DFT results

## gas-phase reaction between TaCl5 and SiH3 yielding TaCl4 and SiH3Cl by abstraction
PW6B95-D3(BJ)//ωB97X-D3(BJ) results
remark: the same calculation in ωB97M-V missed its lab check on transition metals' reaction enthalpies; strong spin-orbit coupling is left out
reaction enthalpy ΔHr (298 K): -100.5 kJ/mol

## gas-phase insertion reaction of SiH2 with In(CH3)3 giving In(SiH2CH3)(CH3)2
PW6B95-D3(BJ)//ωB97X-D3(BJ) results
reaction enthalpy ΔHr (298 K): -272.4 kJ/mol

## metathesis reaction NbF5 + BCl3 → NbClF4 + BCl2F in the gas phase
CCSD(T)//ωB97X-D3(BJ) results
remark: not checked against measurements
reaction enthalpy ΔHr (298 K): -33.2 kJ/mol

## the gas-phase ligand exchange SiH3N(CH3)2 + SiCl4 → SiH2ClN(CH3)2 + SiHCl3
ωB97M-V//ωB97X-D3(BJ) results
remark: not checked against measurements
reaction enthalpy ΔHr (298 K): -26.3 kJ/mol
free enthalpy of reaction ΔrG at 100 °C and 1 bar: -29.3 kJ/mol
free enthalpy of reaction ΔrG at 200 °C and 1 bar: -29.7 kJ/mol
free enthalpy of reaction ΔrG at 300 °C and 1 bar: -30.1 kJ/mol
free enthalpy of reaction ΔrG at 400 °C and 1 bar: -30.3 kJ/mol

## the gas-phase reaction cyclo[C(CH3)(SiI3)CHCHCHCH] → cyclo[C(CH2)CHCHCHCH] + SiHI3
r²SCAN+rVV10//PBE0-D3(BJ) results
remark: not checked against measurements
heat of reaction, ΔH, at 298 K: 136.3 kJ/mol

## gas-phase protolysis Ru(EtCp)2 + CH3OH → Ru(CH3O)(EtCp) + EtCpH, EtCpH: 1-ethylcyclopentadiene
r²SCAN-D4//ωB97X-D3(BJ) results
remark: the same calculation in ωB97M-V missed its lab check on transition metals' reaction enthalpies
reaction enthalpy ΔHr (298 K): 234.5 kJ/mol

## gas-phase reaction Ir(EtCp)(CO)2 → Ir(CO)2 + EtCp
CCSD(T)//PBE0-D3(BJ) results
remark: not checked against measurements; spin-orbit coupling is treated only roughly
heat of reaction, ΔH, at 298 K: 400.6 kJ/mol

## gas-phase insertion reaction of SiCl2 with InF3 giving In(SiCl2F)F2
ωB97M-V//ωB97X-D3(BJ) results
reaction enthalpy ΔHr (298 K): -271.7 kJ/mol
free enthalpy of reaction ΔrG at 100 °C and 1 bar: -213.7 kJ/mol
free enthalpy of reaction ΔrG at 200 °C and 1 bar: -197.2 kJ/mol
free enthalpy of reaction ΔrG at 300 °C and 1 bar: -180.7 kJ/mol
free enthalpy of reaction ΔrG at 400 °C and 1 bar: -164.3 kJ/mol

## gas-phase reaction WO2F2 → WOF2 + O
optB88-vdW//PBE0-D3(BJ) results
remark: not checked against measurements
heat of reaction, ΔH, at 298 K: 722.1 kJ/mol

## gas-phase reaction CHCCHCCHCHO → CHCCHCCH + HCO
r²SCAN-D4//PBE0-D3(BJ) results
remark: not checked against measurements
heat of reaction, ΔH, at 298 K: 278.4 kJ/mol

## oxidative addition RhCl(PF3)2(g) + NH3(g) → RhH(NH2)Cl(PF3)2(g)
r²SCAN-D4//ωB97X-D3(BJ) results
remark: the same calculation in ωB97M-V missed its lab check on transition metals' reaction enthalpies
reaction enthalpy ΔHr (298 K): -8.2 kJ/mol

## the gas-phase reaction Al(N(CH3)2)2(EtCp) → Al(N(CH3)2)2 + EtCp
PBE0-D3(BJ) results
remark: not checked against measurements
heat of reaction, ΔH, at 298 K: 305.5 kJ/mol
ΔS_reaction (T = 298 K, P = 1 bar): 214 J/(mol K)